crystal & space group & case & theory & substitution energy E$_{sub}$ [eV] \\
\hline
Re2B & I4/mcm & Cr substituting for Re, 1 in 16 & PET-OMat-S (machine-learned potential) & -0.6 \\
ordered Mg$_{0.6}$Zn$_{0.4}$O & C2/m & Li-for-Zn substitution, 1 out of 6 & GGA-PBEsol & 0.1 \\